Computed values

DFT-PBEsol predicts that the neutral hydrogen vacancy in H4MnO2Br2 [C2/m] (36-atom cell) (remark: not the ground state) has a cell spin magnetic moment of 19 Bohr magnetons and a maximum local spin moment of 4.207 Bohr magnetons.
PBEsol+D3(BJ) predicts that a substitutional tin impurity at the bismuth site (site 1 of 4) in BiBr [P-1] (1 in 16) (remark: doubtful: it relaxed to a cell whose proportions differ from the given one's by over 8%) has a cell spin magnetic moment of 0.994 Bohr magnetons and a maximum local spin moment of 0.282 Bohr magnetons.
DFT-HSE06 gives Ga substituting for Pb in CsAgPbF6 [P312] (16.7% Ga) a cell spin magnetic moment of 1 Bohr magnetons.
DFT-r2SCAN predicts that a substitutional zirconium impurity at the yttrium site in YGaF6 [Fm-3m] (1 in 8) has a cell spin magnetic moment of 1 Bohr magnetons and a maximum local spin moment of 0.569 Bohr magnetons.
r2SCAN+D3(BJ)-ATM predicts that Ir substituting for Al in chalcopyrite CuAlSe2 [I-42d] (1 in 10) has a cell spin magnetic moment of 2 Bohr magnetons and a maximum local spin moment of 1.092 Bohr magnetons.
optB88-vdW gives the neutral chlorine self-interstitial in FeWO4Cl [P4/nmm] (28-atom cell) (remark: not the ground state) a cell spin magnetic moment of 19 Bohr magnetons and a maximum local spin moment of 3.920 Bohr magnetons.
DFT-PBEsol predicts that a neutral In vacancy in CsK2InCl6 [R3] (40-atom cell) has a cell spin magnetic moment of 3 Bohr magnetons and a maximum local spin moment of 0.432 Bohr magnetons.
DFT-HSE06 gives the neutral cesium vacancy in Cs2NiCl5 [I4mm] (32-atom cell) a cell spin magnetic moment of 3 Bohr magnetons.